DFT results

We ran r2SCAN on HSE06 geometries on Pd replacing Si in 4H-carborundum (4H polytype, charge -2, spin 1, on the hexagonal site of Si, about C3v symmetry, nucleus: C with 3 Si at 1.80 Å and 1 Pd at 2.14 Å, 2.14 Å from the atom with the most spin) (remark: the ground state is unsure; in a test radical the isotropic part was over 25% off the all-electron value) and found that its isotropic ¹³C hyperfine coupling a is -1.79 MHz and its axial ¹³C hyperfine coupling b (A∥ = a + 2b) is -0.41 MHz. We ran PBEsol on HSE06 geometries on W on C's site in C (space group Fd-3m) (charge +1, spin 1/2, about D2d symmetry, nucleus: C with 4 C at 1.53 to 1.56 Å, 2.97 Å from the atom with the most spin, mean of 4 alike) and found that its isotropic ¹³C hyperfine coupling a is -1.41 MHz, its axial ¹³C hyperfine coupling b (A∥ = a + 2b) is 0.53 MHz and its net spin on the atom (in its Voronoi cell) is 0.000 electrons.